Calculated properties

Formula; Symmetry; Case; Method; Remark; Result
4H-SiC; -; substitutional aluminum on the silicon site complexed with substitutional aluminum on the silicon site, 4H polytype, charge 0, spin 1, on the quasi-cubic site of Si and the quasi-cubic site of Si, about Cs symmetry, nucleus: Si with 4 C at 1.86 to 1.90 Å, 3.75 Å from the atom with the most spin; DD-PBE0 on HSE06 geometries; "the ground state is unsure; probably depends on the cell's size"; spin density integrated over the atom's Voronoi cell 0.006 electrons
tetragonal Ru2Al3; #139; vacancy-assisted yttrium migration, on the Al sublattice, in a pair with one Al vacancy; optB86b-vdW on r²SCAN geometries; not checked against measurements; binding energy of the solute–vacancy pair (positive values mean binding) 0.31 eV
amorphous Y2Si2O7; -; reaction Y-O + NH3 → Y-NH2 + H-O of one molecule with one Y-O bond, at one 2.37 Å bond picked as typical, with the attacked Y bonded to 7 O, and the leaving O to 1 Si and 2 Y at angles of 87° and 129° to the bond; r²SCAN+rVV10; "this method missed its lab check on reaction energies; a learned potential made the glass; other bonds change too; the search is unsure in glasses with a metal; the attacked bond doesn't fully break"; E(product) − E(empty glass) − E(free molecule) 1.85 eV
elementary step Al(C2H5)3* → Al(C2H5)2* + C2H5* on NiAl(110) (Al/Ni termination) precovered with 3.2 C2H5 per nm²; -; cell cross-section 0.94 nm^2; r²SCAN+rVV10//rev-vdW-DF2; "the same calculation in rev-vdW-DF2 missed its lab check on clean surfaces' barriers; the saddle has no imaginary mode on a rigid slab; any barrier to entering the layer is left out"; transition-state energy relative to the gas-phase reactant -1.14 eV
orthorhombic TiSi2; #70; Sb randomly substituted for Si, 4% of Si sites, equivalent to 2.9 per 100 total lattice sites; LDA on PBEsol geometries; -; Fermi-level DOS per atom 0.36 states/(eV atom)
zincblende GaAs; -; chlorine at an interstitial site, charge state +1, free-carrier scattering neglected, defect concentration 1 × 10²⁰ cm⁻³; PBEsol (partly with r²SCAN force constants) + T-matrix and Boltzmann transport; "the same calculation in r2SCAN missed its lab check on dopants that give free carriers; the defect's scattering is probably a little low; from a small supercell, whose images affect the defect strongly; rough, as an atom is too loosely held to be harmonic"; phonon thermal conductivity at room temperature including only the defect's force-constant perturbation and not its mass 21.4 W/m-K
bare Rh(111); -; band of the symmetric N-C stretch of CH3 bonded to N (one mode per cell) at the reacting site before the step NMe2* + H* → HNMe2 (earlier: HNMe2 dissociates at a bond to H), 1.0 nm² cell; GGA-PBEsol; -; average length of the bonds undergoing the stretching vibration 1.460 angstrom
gas-phase TS for protolytic formation of Al(OH)3 from Al(CH3)(OH)2 and H2O with release of CH4; -; singlet pathway; ωB97X-D3(BJ); -; "r_Al–C (breaking bond) 2.11 angstrom; Mayer bond index of the breaking Al···C bond 0.69; r_H–O (breaking bond) 1.19 angstrom; Mayer bond index of the breaking H···O bond 0.48; incipient Al–O bond distance 1.86 angstrom; Mayer bond order of the forming Al-O bond 0.69"
the aqueous cleavage of the Sn-O bond of Sn(OH)3-OSn(OH)3 (a cluster model of SnO2) by water; -; 6 further explicit waters, in pure water, hydrolysis; ωB97M-V/SMD//B3LYP-D4; "this method missed its lab check; a structure keeps a stray imaginary mode; includes the metal's uptake of water; the metal may hold too few waters; forms with a further bridge, which can be much lower, were left out"; electronic complexation energy (reactant complex minus separated reactants) -198.1 kJ mol⁻¹
N on O's site near the interface of monoclinic HfO2(001) on amorphous SiO2; -; 0.5 Å into the monoclinic HfO2 from interface 2, at a site bonded to 2 Hf + 1 Si; r²SCAN; "one site in one model; shallow levels aren't counted"; "favored charge state at EF = EV of monoclinic HfO2 2 e; q_stable (EF at CBM of m-HfO2) -1 e"
wurtzite ZnO; -; substitutional sulfur on the oxygen site complexed with the zinc vacancy, charge -2, Cs symmetry, local vibrational mode: the 3rd highest of 4 found about its light atoms, mainly a stretch of Zn-S, in a phonon gap; HSE06 at r²SCAN's lattice; its lab check passed, but had no case like this; ν_harm 326 cm⁻¹
o-Hf0.5Zr0.5O2 (Pca2₁, polar); -; +3% biaxially strained (011) film, disorder represented by a single Hf16Zr16O64 SQS, concerted polarization flip, polar and spacer layers exchanging roles; LDA; not checked against measurements; ferroelectric polarization Ps along c, half of the total reversal 2P_s 49.6 μC/cm2
unfunctionalized RuAl(110); -; ordered monolayer of the carboxylic acid C5H10O2 (R-COOH → RCOO* + ½ H2, R = butyl), 3.99 molecules/nm², 1 per cell; rev-vdW-DF2; "this kind of calculation missed its lab check; r2SCAN+rVV10's magnetism here may be an artefact; such tilts were far too large"; chain tilt with respect to the substrate normal 47 °
gas-phase ligand exchange TaH3Cp2 + Zn(C2H5)2 → TaH2(C2H5)Cp2 + ZnH(C2H5); -; -; transition-state theory with Eckart tunneling on PBE0-D3(BJ)//ωB97X-D3(BJ); "not checked against measurements; part of the path wasn't followed, so the barrier may be higher"; "log₁₀ of the rate coefficient in cm³ molecule⁻¹ s⁻¹ at 100 °C in the high-pressure limit -28.7; log₁₀ of the rate coefficient in cm³ molecule⁻¹ s⁻¹ at 200 °C in the high-pressure limit -26.1; log₁₀ of the rate coefficient in cm³ molecule⁻¹ s⁻¹ at 300 °C in the high-pressure limit -24.3; log₁₀ of the rate coefficient in cm³ molecule⁻¹ s⁻¹ at 400 °C in the high-pressure limit -23.1"
wurtzite GaN; #186; substitutional lithium on the gallium site complexed with hydrogen at an interstitial site, charge 0, spin 1/2, about Cs symmetry, nucleus: Ga with 4 N at 1.94 to 1.95 Å, 3.53 Å from the atom with the most spin; HSE; -; "⁶⁹Ga nuclear quadrupole coupling eQV_zz/h -1.86 MHz; EFG asymmetry (Vxx − Vyy)/Vzz 0.76; spin density integrated over the atom's Voronoi cell -0.002 electrons; local s-channel spin population (PAW-sphere projection) -0.001 electrons; integrated p spin density inside the atomic PAW sphere -0.001 electrons; d-projected spin magnetization within the atom's PAW sphere 0.001 electrons"
initially bare rutile SnO2(110), after replacing 7.0 O per nm² by S; -; reaction O(surface) + H2S(g) → S(surface) + H2O(g), 1.29 nm^2 surface supercell; RPA@PBEsol//r²SCAN+rVV10; "not checked against measurements; sensitive to the slab's thickness"; average reaction energy from zero to this coverage -0.42 eV